Computed values

Pd (Fm-3m), Br_i diffusion, Br adjacent to 6 Pd at the highest saddle of the three-dimensional diffusion path, with host Pd shifted out of lattice positions; DFT-r2SCAN (remark: run without spin, though r2SCAN would give the crystal moments); nearest Br–Pd separation 2.22 Å; off-centre distance of bromine from the closest ideal palladium site (vacated) 1.38 Å; bromine hopping distance 2.77 Å